Simulation summary

MnGeSe3 in R-3, at 600 K by r²SCAN+rVV10 (remark: metallic, and in good metals electrons carry most of the heat; the lattice part leaves out scattering by electrons, so may be too high) => lattice contribution to the thermal conductivity parallel to a 2.5 W/m-K, lattice contribution to the b-axis thermal conductivity 2.5 W/m-K, lattice thermal conductivity along the c axis 0.56 W/m-K
MgCdZn$_2$O$_4$ in I$\bar{4}$2m, at 300 kelvin by r2SCAN => lattice contribution to the thermal conductivity parallel to a 15 W/m-K, lattice contribution to the b-axis thermal conductivity 15 W/m-K, lattice thermal conductivity along the c axis 12 W/m-K
KSbSeS in P$\bar{1}$, at 300 kelvin by r²SCAN+rVV10 => lattice component of thermal conductivity (κ$_l$) 1.4 W/m-K, k$_L$ (no isotope scattering) 1.4 W/m-K, phonon thermal conductivity for a grain size of 100 nm 1.2 W/m-K, thermal diffusivity due to phonons 1.1 mm²/s, C$_V$ per unit volume 1.30 MJ/(m³ K), heat-capacity-weighted relative anharmonic linewidth (% of phonon frequency) 3.9
SrAg$_2$O$_4$ in I4$_1$/a, at 600 kelvin by r2SCAN => lattice component of thermal conductivity (κ$_l$) 6.6 W/m-K, k$_L$ (no isotope scattering) 6.6 W/m-K, phonon thermal conductivity for a grain size of 100 nm 4.7 W/m-K, thermal diffusivity due to phonons 2.3 mm²/s, C$_V$ per unit volume 2.83 MJ/(m³ K), heat-capacity-weighted relative anharmonic linewidth (% of phonon frequency) 2.6